According to TASK, near-interfacial V_O in an amorphous HfO2/InGa3Zn2O8 bilayer, both layers amorphous (6.3 Å deep in the a-InGa3Zn2O8 layer measured from interface 1, bonded to 2 Ga and 1 In) (remark: one site in one model; a metastable level in HSE06; the glass itself may hold the carrier; the same calculation in HSE06 missed its lab check) has a (+1/0) charge transition level above the VBM of amorphous InGa3Zn2O8 of 0.77 eV.